Crystal, Symmetry, Case, Theory, Remark, Result
gaseous WCl3Br, -, name: bromotrichlorotungsten, binary-encounter-Bethe (BEB) theory on Hartree-Fock orbitals with an ωB97M-V threshold, not checked against measurements; Hartree-Fock's electronic state may differ from DFT's, maximum total electron ionization cross section σ_max 16.8 Å²; electron energy at the peak of the ionisation cross section 70 eV
O adsorbed on L1_2-Al3Li(111) (one atom per surface cell), -, 111 Å² surface cell, r²SCAN + Boltzmann transport, this method missed its lab check on pure metals, "non-specularity 1 − p of electron scattering (0 if specular) 0.685; surface-scattering contribution to the resistivity–thickness product per surface, thick-film limit 9.92 μΩ cm nm; diffuse scattering cross section per defect -0.1 Å²; defect-induced increase in the resistivity-thickness product, scaled to a defect density of 1 nm⁻² -0.01 μΩ cm nm"
CH3CH(CH3)NCCHNC(C)CH3 adsorbed on the Al/Co-terminated CoAl(110) surface, -, -, optB88-vdW//rev-vdW-DF2, the same calculation in rev-vdW-DF2 missed its lab check, "formation energy taking CH4(g), NH3(g) and H2(g) as reference states 7.07 eV"
gas-phase reaction GeMe3(nBu) → GeHMe3 + C4H8, -, C4H8: 1-butene, transition-state theory on PBE0-D3(BJ), not checked against measurements, "common logarithm of the unimolecular rate coefficient in the high-pressure limit (s⁻¹), 200 °C -27.3; common logarithm of the unimolecular rate coefficient in the high-pressure limit (s⁻¹), 300 °C -20.1; common logarithm of the unimolecular rate coefficient in the high-pressure limit (s⁻¹), 400 °C -15.1"
body-centred cubic tungsten (110) substrate with a thin melt-quenched Al2O3 coating, -, "layer of 48 atoms per nm², mean of 2 samples, 114 Å² surface cell", LAK + Boltzmann transport, the same calculation in r2SCAN missed its lab check; a learned potential made the layer, "non-specularity 1 − p of electron scattering (0 if specular) 0.492; (ρ_film − ρ_0)·t/2 for a thick film with two identical surfaces, averaged over current directions 8.03 μΩ cm nm; excess resistivity × film thickness per surface, thick-film limit, for current flow along [001] 10.07 μΩ cm nm; excess resistivity × film thickness per surface, thick-film limit, for current flow along [1-10] 5.99 μΩ cm nm"
gallium monoarsenide, "F-43m, #216", "interstitial helium atom at a (110)-oriented antiphase boundary, after sliding sideways from the ideal structure, charge 0", HSE06 on r²SCAN geometries (VASP), not checked against measurements, "E_seg at the most favorable fault site, negative for attraction to the fault 0.009 eV; segregation energy at the lowest-energy site near the fault (negative = bound) -0.005 eV"
an intermediate of the gas-phase ligand exchange NiCl2 + BH3 → NiHCl + BH2Cl, -, "triplet, with both the old and the new bonds", PW6B95-D3(BJ)//ωB97X-D3(BJ), not checked against measurements, relative enthalpy ΔH at 298 K (isolated reactants taken as zero) -129.9 kJ/mol
HCOO adsorbed on Rh(111) precovered with 11.9 F per nm², -, 1.01 nm² cell, rev-vdW-DF2, -, "d(O_ads–Rh_surf), shortest 2.03 Å; d(O–C) in the adsorbate 1.27 Å; d(C–H) in the adsorbate 1.10 Å"
columbium, "Im-3m, #229", "O at an interstitial site (O_i), under 1 bar each of H2O and H2, if no compound forms", PBEsol on rescaled r²SCAN geometries, "the same calculation in r2SCAN missed its lab check on heats of solution; beyond the dilute limit, so only a formal value", log10 of the oxygen solubility (atoms per host atom) at 100 °C 19.5; log10 of the oxygen solubility (atoms per host atom) at 400 °C 10.1; log10 of the oxygen solubility (atoms per host atom) at 800 °C 5.9
diffusion of the Sc vacancy along the coincidence interface of Al3Sc(111) with Si-terminated 3C-SiC(111), -, "matched at 4:13 surface cells, rotated by 13.9°, SiC strained by 4.1% and 4.1%", r2SCAN, this method missed its lab check; an idealized interface, defect formation energy at the boundary minus that of the same defect in bulk Al3Sc -0.58 eV
amorphous InGaZnO4 cooled from the melt at 270 K/ps, -, "O atom (neighbours Ga at 1.80 Å (which has 4 O), Ga at 1.88 Å (5 O), In at 2.05 Å (6 O)), defect-free, quenched sample 4, 1 eV broadening, energy scale calibrated to ZnO's measured peak", r²SCAN with half a core hole, such values missed their lab check; a learned potential made the glass, O K-edge onset energy (σ = 0.25 Mb) 533.02 eV; O K-edge XAS centroid (528–548 eV) 539.39 eV; O K-edge XANES peak energy (peak 1 of 3) 536.5 eV; O K-edge XAS peak position (peak 2 of 3) 540.2 eV; O K-edge XAS peak energy E_peak (3rd of 3) 546.6 eV
ordered Hf0.5Zr0.5O2, "Cmmm, #65", Y on the Zr site (Y_Zr), r²SCAN with HSE06 band edges, a further charge may be stable; this method missed its lab check, "maximum stable charge state, q_max 0.00 e; lowest value of q among the stable charge states -1 e"
aqueous cleavage of the Si-O bond of Si(OH)3-OB(OH)3⁻ (a cluster model of borosilicate glass) by water, -, "3 further explicit waters, in pure water, associative path", PBE0-D3(BJ)/SMD//B3LYP-D4, this method missed its lab check, activation free energy at 25 °C (largest rise from the reactants or any earlier minimum) 102.2 kJ/mol; base-10 logarithm of the per-bond Eyring rate (s⁻¹) in neat water at 25 °C -5.1
gas-phase dissociative electron attachment e⁻ + SiMe2I → SiMeI + CH3⁻, -, -, CCSD(T)//ωB97X-D3(BJ), not checked against measurements, thermochemical threshold E_th(0 K) 2.31 eV
c-elemental silicon, -, "As–O defect pair (As_Si–O_i), charge +1, Cs symmetry, atom: the defect's O, with 2 Si as neighbours", r2SCAN, -, largest principal self-force constant with all other atoms frozen 62.3 eV/Å²; middle eigenvalue of the on-site force-constant matrix with all other atoms held fixed 2.50 eV/Å²; on-site force constant along the softest direction (all other atoms fixed) 1.11 eV/Å²
ferroelectric orthorhombic hafnium(IV) oxide, -, Pd on the Hf site (Pd_Hf), HSE06, less sure for a partly filled d or f shell; the carriers may be the host's own; a charge may not be stable; the host's gap may be too narrow, double donor level (2+/+) above E_v 0.53 eV; double donor level (2+/+) below E_c 5.55 eV
gas-phase dissociative electron attachment e⁻ + ZrCpF3 → ZrCpF2 + F⁻, -, -, ωB97M-V//ωB97X-D3(BJ), not checked against measurements, thermochemical threshold E_th(0 K) 3.10 eV
bare Ru(0001), -, "bis(ethylcyclopentadienyl)ruthenium adsorbed on a full inhibitor layer of 1,2,4-triazole (bound by triazole → C2H3N3*; 3.8 per nm²), less one molecule per cell,, 1.57 nm² cell, gas at 10 Pa", transition-state theory on r²SCAN+rVV10, not checked against measurements; with estimated vibrations, "log10 of the equilibrium fractional coverage by the intact molecule at 250 °C, ignoring reactions -4.9"
face-centred cubic Al(111) contact with a 4-atomic-layer hexagonal close-packed Ru(0001) interlayer, -, "listed from the bottom up, strained by up to 3%, close-packed rows parallel, the two leads aligned", r2SCAN, an idealized interface, lower aluminum net Bader charge per unit area 16.5 e/nm²; net Bader charge per unit area of the Ru -32.9 e/nm²; net charge per unit area of the top Al from Bader analysis 16.5 e/nm²
Ir(CH2CHCH2)(CO)3 adsorbed on the Al/Ir-terminated IrAl(110) surface, -, -, RPBE//rev-vdW-DF2, "the same calculation in rev-vdW-DF2 missed its lab check on binding energies; some starts fell apart, so it may be short-lived", "G_ads (harmonic), 10 Pa, 200 °C -0.10 eV; G_ads (harmonic), 10 Pa, 300 °C 0.22 eV; G_ads (harmonic), 10 Pa, 400 °C 0.55 eV"
HfNi4As2, "P4_2/mnm, #136", r2SCAN structure, r2SCAN, -, "specific Sharvin conductance, (001) plane 0.732 ×10¹⁵ S/m²; specific Sharvin conductance, (100) plane 0.554 ×10¹⁵ S/m²; specific Sharvin conductance, (110) plane 0.556 ×10¹⁵ S/m²; specific Sharvin conductance, (101) plane 0.696 ×10¹⁵ S/m²; specific Sharvin conductance, (111) plane 0.667 ×10¹⁵ S/m²"
quartz (silicon(IV) oxide), "P3_221, #154", "S–vacancy defect pair (S_O–V_O), in the lowest form on its migration path", r2SCAN, a rival form or path lies close; not checked against measurements, "lowest principal elastic dipole moment at charge 0 (positive sign: defect expands the lattice) -6.7 eV; intermediate principal elastic dipole component, charge 0 (sign convention: positive = expansive) 2.7 eV; P_1 in the 0 charge state (elastic dipole principal values ordered P_1 ≥ P_2 ≥ P_3, positive for dilatation of the crystal) 11.1 eV"
OH-terminated amorphous TiO2 (4.1 OH nm⁻²), -, "reaction O-H* + Mo(NtBu)2(NMe2)2 → O-Mo(NtBu)2(NMe2)* + HNMe2 (Mo(NtBu)2(NMe2)2 = bis(tert-butylimido)bis(dimethylamido)molybdenum), 1.46 nm² cell, gas at 10 Pa", transition-state theory on r²SCAN+rVV10, this method missed its lab check on sticking probabilities; a lower path may exist; one patch of a glass that a learned potential made; with estimated vibrations, "Arrhenius activation energy referenced to the adsorbed state at 250 °C 0.23 eV; base-10 logarithm of the Arrhenius A factor for reaction from the adsorbed precursor state in s⁻¹ at 250 °C 13.9; lg(k/s⁻¹) for the reaction starting from the adsorbed state, 250 °C 11.7; log10 k_r (reverse reaction, k_r in s⁻¹) at 250 °C 2.7; base-10 logarithm of the reactive sticking coefficient, 250 °C 0.0"
*Ir(CH2CHCH2)(CO)3 + *O → *Ir(CH2CCH2)(CO)3 + *OH on Ir(111), -, -, harmonic transition-state theory on rev-vdW-DF2, "this method missed its lab check on barriers; the barrier may be far too high, as the path may not begin at the reactant's lowest pose", "300 °C reverse rate constant per site at unit coverages, log10(k/s⁻¹) -0.2"
rutile cell of 8 TiO2 formula units in which 2 Sc and 2 Ta occupy Ti sites, -, "lowest arrangement found, stress-free, space group Imma, the ideal rutile cell's axes a ≤ b, single domain at 0 K and fixed strain", LDA, the same calculation in r2SCAN+rVV10 missed its lab check; a very soft mode makes the permittivity uncertain along one axis; functionals disagree on whether it's polar; undoped rutile TiO2 comes out much too soft, smallest eigenvalue of the static dielectric tensor 36.9; second-largest principal static dielectric constant 66.0; ε_static (largest eigenvalue) 417
Hf2Si, I4/mcm, interstitial N, r²SCAN + defect scattering theory, not checked against measurements, "average residual resistivity per at.% over crystal directions, dilute limit 64.2 μΩ cm per at.%; dilute-limit defect resistivity per at.% for current along a 82.9 μΩ cm per at.%; out-of-plane (c-axis) residual resistivity per at.%, dilute limit 27.0 μΩ cm per at.%"
4H-carborundum, "P6_3mc, #186", "F–O defect pair (F_C–O_i), 4H polytype, charge 0, spin 1/2, on the quasi-cubic site of C, about Cs symmetry, nucleus: C with 4 Si at 1.87 to 1.89 Å, 4.54 Å from the atom with the most spin, mean of 2 alike", PBEsol on HSE06 geometries, probably depends on the cell's size, carbon-13 contact hyperfine coupling 17.0 MHz; anisotropic ¹³C HFC A_aniso (A∥ = A_iso + 2A_aniso) 0.42 MHz; Voronoi spin population of the atom 0.007 electrons
bare AlN(10-10) surface, -, "O atom (in C5H7O2; bonded to C, and to Al of the surface; O-C 1.37 Å, O-surface Al 1.75 Å) of reacted acetylacetone (enol) (split into C5H7O2 (on Al and N) and H (on N)), coverage 1.08 per nm²", r²SCAN+rVV10, other products may be lower, z coordinate relative to the highest non-hydrogen atom of the slab without adsorbate 1.8 Å
first transition state in the aqueous cleavage of the Si-H bond of Si(SiH3)(SnH3)(OH)-H (a cluster model of SiGeSn) by OH⁻, -, "3 further explicit waters, etchant at 1 mol/L, associative path; at this point: Si-O forms", ωB97M-V/SMD//B3LYP-D4, -, Si-H WBO (bond to leaving group) 0.85; IAO charge on the central Si atom 0.67 e; leaving-hydrogen IAO charge -0.21 e; Wiberg bond index of the forming Si–O bond 0.14
gas-phase electron-impact dissociative ionization e + Ir(O)H → IrH⁺ + O + 2e, -, -, CCSD(T)//ωB97X-D3(BJ), not checked against measurements; a large triples correction, thermochemical threshold E_th(0 K) 13.44 eV
gaseous SiH3(OSiH3), -, -, PBE0-D3(BJ), -, electric dipole moment 0.30 D; E_HOMO -8.74 eV; computed HOMO–LUMO gap 8.24 eV; vibrational zero-point energy 143.1 kJ/mol; standard-state entropy at 298 K 315 J/(mol K); harmonic wavenumber of the most intense infrared absorption 950 1/cm
AlH3* on γ-TiAl(110) with Al termination, -, -, detailed balance with unit sticking on r²SCAN+rVV10//rev-vdW-DF2, the same calculation in rev-vdW-DF2 missed its lab check on binding energies; the slab's lower magnetic state isn't used, log10 of the desorption rate constant in s⁻¹ at 200 °C -7.4; log10 of the desorption rate constant in s⁻¹ at 300 °C -3.3; log10 of the desorption rate constant in s⁻¹ at 400 °C -0.4